First-principles data

| compound | space group | system | functional | remark | result | expt. |
|---|---|---|---|---|---|---|
| ordered InTe0.25Se0.5S0.25 | P3m1, No. 156 | N_{S} center, 1 of 4 replaced | LDA | doubtful: it includes the strain energy of another functional's geometry | substitutional energy 2.40 eV | - |
| GeSi2O6 | C2, No. 5 | - | MACE-MPA-0 (machine-learned potential) | - | volume per atom 13.6 Å^3/atom | - |
| YNbO4 (yttrium niobate) | P2/c, No. 13 | (001) surface, 10.6 Å thick film | HSE06@PBE | - | calculated E_gap 5.54 eV | bulk YNbO4 (C2/c): band gap 4.1 eV |
| PbFCl-type SrFCl | - | S_{Cl} center, 1 of 8 replaced | PBEsol | - | calculated widest band gap in the vicinity of the Fermi level 4.180 eV; calculated energy gap between occupied and unoccupied states 0.395 eV | - |
| V2CoNi3Sn2 | Pn-3m, No. 224 | - | SCAN | doubtful: it includes the strain energy of another functional's geometry | enthalpy of formation -0.14 eV/atom | - |
| Sn3SiO8 | P2/m | - | PBEsol | - | theoretical density 6.425 g/cm^3; average distance from each atom to its closest neighbor 1.942 Å; lattice parameter a 4.605 Å; b-axis lattice constant 3.093 Å; lattice parameter c 9.295 Å; angle β between the conventional lattice vectors a and c 91.02 ° | - |
| ordered Mg0.5Zn0.5O | P-4m2, No. 115 | neutral Mg_{Zn} center, 64-atom supercell, elemental reference states | RPBE | doubtful: it includes the strain energy of another functional's geometry | formation energy E_f -2.09 eV | - |
| Cd3In(10-10) surface | R-3m, No. 166 | 3.9 Å thick film | PBE | - | calculated E_gap 0.00 eV | - |